Computed values

Q: What does r2SCAN molecular dynamics give for the recoil ejection of MoF from the surface of surface obtained by adding 1.3 F atoms per nm² to bare Mo(100) (recoil of 7.926 eV along the outward normal given to the entire MoF group with the ligands it shares with neighbours, 9 Mo–Mo and 1 F–Mo surface bonds, Mo 1.69 Å beneath the top atom, cell area 0.79 nm², 0 K, one trajectory)?
A: The maximum magnitude of the restoring force acting on the outgoing MoF is 3.94 eV/Å, the height gain of the MoF at peak restoring force is 0.63 Å, the off-normal angle of the MoF trajectory as it gets clear of the surface is 39 deg, the translational kinetic energy of MoF parallel to the surface at the moment of escape is 0.20 eV, the kinetic part of the MoF rovibrational energy at escape is 0.20 eV and the total kinetic energy of the slab atoms at the moment the MoF comes clear is 0.36 eV.